Simulation summary

crystal & system & method & remark & result \\
\hline
Si(111) terminated with 1 ML H (one per top Si atom) and loaded with 1.7 HCl/nm² & reaction HCl(g) → HCl(surface, split or whole), 1.15 nm² cell & rev-vdW-DF2//r2SCAN+rVV10 & r2SCAN+rVV10 missed its lab check on metals; a rebuilt layer, which a real surface needn't reach & mean reaction energy (from zero up to this coverage) -0.44 eV; mean reaction energy (from 0.9 per nm² up to this coverage) -0.57 eV \\
GaAs(110) slab, initially bare, with F surface coverage of 8.9 atoms per square nanometre & reaction HF(g) → F(surface) + 1/2 H2(g), 1.35 nm² cell & r2SCAN+rVV10 & this method missed its lab check on metals; a rebuilt layer, which a real surface needn't reach & mean reaction energy (from zero up to this coverage) -0.74 eV \\
germanium (100) surface, initially bare with p(2×2) buckled dimers, with 12.5 × 10¹⁴ S atoms/cm² adsorbed & reaction H2S(g) → S(surface) + H2(g), 1.28 nm² cell & RPA@PBEsol//r2SCAN+rVV10 & r2SCAN+rVV10 missed its lab check on metals; a rebuilt layer, which a real surface needn't reach & mean reaction energy (from zero up to this coverage) -0.67 eV \\
ZrN(100) slab, initially bare, with Cl surface coverage of 9.5 atoms per square nanometre & reaction 1/2 Cl2(g) → Cl(surface), 0.84 nm² cell & RPBE//r2SCAN+rVV10 & not checked against measurements & mean reaction energy (from zero up to this coverage) -2.16 eV; mean reaction energy (from 7.2 per nm² up to this coverage) -1.59 eV \\
C54-TiSi$_2$(001), restructured from the clean surface, after adsorbing 0.6 F per nm² & reaction 1/2 F2(g) → F(surface), 1.57 nm² cell & r2SCAN+rVV10 & not checked against measurements; a rebuilt layer, which a real surface needn't reach & mean reaction energy (from zero up to this coverage) -4.77 eV \\
initially bare monoclinic WO$_3$ (001) surface after exchanging 2.8 O nm⁻² for 2 Cl apiece & reaction O(surface) + 2 HCl(g) → 2 Cl(surface) + H2O(g), 1.08 nm² cell & rev-vdW-DF2//r2SCAN+rVV10 & not checked against measurements & mean reaction energy (from zero up to this coverage) -0.50 eV; mean reaction energy (from 1.8 per nm² up to this coverage) -0.52 eV \\
initially bare rutile SnO2(110), after replacing 7.0 O per nm² by S & reaction O(surface) + 1/2 S2(g) → S(surface) + 1/2 O2(g), 1.29 nm² cell & r2SCAN+rVV10 & not checked against measurements; sensitive to the slab's thickness & mean reaction energy (from zero up to this coverage) 1.25 eV \\
initially bare Ir(100), after adsorbing 10.2 Cl per nm² & reaction Cl(g) → Cl(surface), 1.18 nm² cell & RPBE//r2SCAN+rVV10 & r2SCAN+rVV10 missed its lab check & mean reaction energy (from zero up to this coverage) -2.43 eV \\
F adsorbed on clean Nb(110), coverage 1.1 nm⁻² & reaction HF(g) → F(surface) + 1/2 H2(g), 0.92 nm² cell & rev-vdW-DF2//r2SCAN+rVV10 & r2SCAN+rVV10 missed its lab check & mean reaction energy (from zero up to this coverage) -1.99 eV \\
alpha-cristobalite SiO$_2$(101) initially bearing 4.9 × 10¹⁴ F/cm², with one O replaced by 2 F at each of 2.5 × 10¹⁴ sites/cm² & reaction O(surface) + 2 HF(g) → 2 F(surface) + H2O(g), 1.63 nm² cell & r2SCAN+rVV10 & not checked against measurements & mean reaction energy (from 1.8 per nm² up to this coverage) -0.98 eV \\
4H-SiC(000$\bar{1}$) with one H per top C atom, after an uptake of 24.4 O nm⁻² & reaction 1/2 O2(g) → O(surface), 0.98 nm² cell & r2SCAN+rVV10 & this method missed its lab check on metals; a rebuilt layer, which a real surface needn't reach; on the hexagonally stacked one of this polytype's two terraces & mean reaction energy (from zero up to this coverage) -3.14 eV; mean reaction energy (from 12.2 per nm² up to this coverage) -3.03 eV \\
rearranged form of fluorinated hexagonal La2O3(0001), with F, after adsorbing 0.8 HF per nm² & reaction HF(g) → HF(surface, split or whole), 1.20 nm² cell & HSE06//r2SCAN+rVV10 & not checked against measurements; a rebuilt layer, which a real surface needn't reach & mean reaction energy (from zero up to this coverage) -0.94 eV \\